Q: What does harmonic transition-state theory on rev-vdW-DF2 give for CH₃NH(a) → CH₃(a) + NH(a) on the molybdenum (321) surface (remark: this method missed its lab check on barriers)?
A: The log10 of the forward rate constant in s⁻¹ (200 °C) is -1.4, the log10 of the forward rate constant in s⁻¹ (300 °C) is 1.2, the log10 of the forward rate constant in s⁻¹ (400 °C) is 3.0 and the log10 of the backward rate constant in s⁻¹ (300 °C, per site at unit coverages) is -8.1.

Q: What does RPBE give for an interstitial O atom in Ni [#225] (ferromagnetic state, most favorable site, O–Ni coordination number 6)?
A: The vibrational energy ħω of O in the fixed host (lowest of three modes) is 51 meV, the vibrational energy ħω of O in the fixed host (middle of three modes) is 51 meV and the vibrational energy ħω of O in the fixed host (highest of three modes) is 51 meV.

Q: What does ωB97M-V//ωB97X-D3(BJ) give for the gas-phase dissociation SnF2Br⁻ → SnF2 + Br⁻ (remark: not checked against measurements)?
A: The dissociation energy at 0 K is 1.85 eV.

Task: estimate the DD-RSH-CAM result for Hf incorporated on the Al sublattice in AlSb [#216] (remark: this method missed its lab check).
Answer: highest stable charge 1 e and lowest stable charge -1 e

Q: What does r2SCAN+rVV10 give for the reaction Si-N + NH3 → Si-NH2 + H-N of one molecule with one Si-N bond in amorphous Si3N4 (at one 1.74 Å bond picked as typical, with the attacked Si bonded to 4 N, and the leaving N to 3 Si at angles of 109° and 130° to the bond, with the molecule beside it, before it reacts) (remark: a learned potential made the glass; other bonds change too)?
A: The Bader charge of the attacked Si is 3.09 e, the Bader charge of the leaving N is -2.29 e, the Bader charge of the molecule's N is -1.48 e and the Bader charge of the transferred H is 0.44 e.

Task: estimate the r2SCAN+rVV10 on rev-vdW-DF2 geometries result for an ordered monolayer of the carboxylic acid C11H5F17O2 (R-COOH → RCOO* + ½ H2, R = 1H,1H,2H,2H-perfluorodecyl) on bare (0001)-oriented ruthenium surface (2.65 molecules per square nanometre, with 1 in the computational cell) (remark: this kind of calculation missed its lab check; such changes were mostly too negative).
Answer: change in work function on coating -0.58 eV

Task: estimate the r2SCAN-D4//ωB97X-D3(BJ) result for the gas-phase dissociation MeCN → CH2CN + H (parent molecule: acetonitrile) (remark: not checked against measurements).
Answer: bond dissociation energy at 0 K 3.79 eV

Q: What does rev-vdW-DF2 give for NH* → H* + N* on Si/Ti-terminated Ti₅Si₃(0001) (remark: the program warned about an electronic state)?
A: The N-H distance in the transition state (breaking bond) is 1.37 Å, the magnitude of the transition state's imaginary frequency (rigid slab) is 1342 cm-1 and the zero-point correction to the forward barrier is -0.13 eV.

Q: What does r2SCAN on r2SCAN+rVV10 geometries give for an O atom (in Cl3HMoO; bonded to H and Mo; accepting an H bond from O, donating an H bond to O) of the adsorbed product of the step O-MoCl4* + H2O → O-MoCl3(OH)* + HCl (earlier: MoCl5 binds at O-H and loses Cl as HCl) on α-cristobalite SiO₂ (101) with silanol number αOH = 4.9 nm⁻² (single silanols) (adsorbed at an areal density of 0.61/nm²) (remark: the product may have lower forms)?
A: The Bader charge of O (ground state) is -1.13 e, the Bader charge of O (with the core hole, counting its charge) is -0.75 e and the adsorbate's gain of Bader electrons with the core hole (which overstates the charge transfer) is 0.22.

Task: estimate the PBEsol on r2SCAN geometries result for Li impurity in TiSi₂ [#70] (chemical potentials bounded by the elemental phases or spontaneous vacancy formation, competing compounds not considered) (remark: the same calculation in r2SCAN missed its lab check).
Answer: equilibrium activation energy of diffusion by Si vacancies, from its most stable site (Ti-rich) 2.54 eV and equilibrium activation energy of diffusion by Si vacancies, from its most stable site (Si-rich) 4.63 eV

Q: What does ωB97M-V/C-PCM//B3LYP-D4 give for the aqueous cleavage of the Si-O bond of Si(OSiH3)F2-OSiH3 (a cluster model of SiO2) by H2F3⁻ (3 further explicit waters, etchant at 1 mol/L, associative path) (remark: this method missed its lab check; in ωB97M-V/SMD it lies below a neighboring minimum, so is no barrier from that side)?
A: The Gibbs energy of the third transition state relative to the separated reactants (H transfer, 25 °C) is 11.5 kJ/mol.

Q: What does r2SCAN+rVV10 give for iridium cluster containing 2 atoms, supported on titanium(0001) (most stable structure located, not reacted with the substrate) (remark: this method missed its lab check; the slab's magnetism may be an artefact)?
A: The binding energy per atom against isolated adatoms (positive if bound) is 0.07 eV, the energy to detach one atom as an isolated adatom is 0.14 eV, the energy per atom relative to the bulk metal is -0.53 eV and the binding energy per atom against free atoms (positive if bound) is 8.11 eV.

Task: estimate the LAK on r2SCAN geometries result for an O atom (bonded to 3 In and 1 Zn; 3.82 Å from the defect) at interstitial H (charge +1; as a hydroxyl; nearest metals Zn at 2.3 Å, Zn at 2.4 Å, In at 2.4 Å, Zn at 2.4 Å and In at 2.8 Å) in indium zinc oxide (amorphous, 1 In per 2 Zn) (remark: such values missed their lab check; a learned potential made the glass).
Answer: quadrupole coupling C_Q of ¹⁷O 1.61 MHz

Q: What does B3LYP-D4/C-PCM with 12 explicit outer waters give for aqueous [Fe(NO3)(H2O)5]⁺ (octahedral, quintet, ligand bound by 1 O; ligand, in any protonation state: nitrate)?
A: The mean bond length from Fe to the ligand's O is 2.203 Å, the mean bond length from Fe to water is 2.156 Å, the number of hydrogen bonds donated to the outer waters is 9 and the number of hydrogen bonds accepted from the outer waters is 5.

Task: estimate the transition-state theory on optB88-vdW//r2SCAN+rVV10 result for the reaction HfCp(NMe2)3 → C11H22HfN3* + H* (by C-H scission; HfCp(NMe2)3 = (cyclopentadienyl)tris(dimethylamido)hafnium) at a full inhibitor layer of pyridine (bound by pyridine → C5H4N* + ½ H2; 4.7 per nm²) on Cu (111), bare (10 Pa gas pressure, 1.48 nm² cell) (remark: not checked against measurements; a product has no bond to the surface, and might desorb; assumes that the H is carried off; the inhibitors move aside, over an unknown barrier; with estimated vibrations).
Answer: log10 of the net rate per site in s⁻¹, ignoring competing reactions (150 °C) -25.2, log10 of the net rate per site in s⁻¹, ignoring competing reactions (250 °C) -20.9 and log10 of the net rate per site in s⁻¹, ignoring competing reactions (350 °C) -17.9

Q: What does rev-vdW-DF2 give for Al(Me-amd)I2 adsorbed on Al/Sc-terminated Al₃Sc(111) (Me-amd: N,N'-dimethylacetamidinate) (remark: an adsorbate has partly split; some starts fell apart, so it may be short-lived)?
A: The longest C-N bond length within the adsorbate is 1.47 Å, the Al-C bond length within the adsorbate is 2.41 Å, the C-C bond length within the adsorbate is 1.49 Å and the longest Al-I bond length within the adsorbate is 3.16 Å.